DFT results

Calculations on monoclinic Ni2Cu3Al (Pm) ((001) plane strained biaxially by +2.4%) with DFT (PBEsol) yield a density of states within about 0.4 eV of the Fermi energy of 0.784 states/eV per atom, a near-E_F spin polarization of -24.16 % and a largest on-site spin moment of 0.359 μ_B.